{"compound": "LaPtAu", "space_group": "#129", "method": "r²SCAN+rVV10", "volume [Å³/atom]": 22}
{"compound": "KAg3Se2", "space_group": "#12", "method": "r²SCAN+rVV10", "volume [Å³/atom]": 23}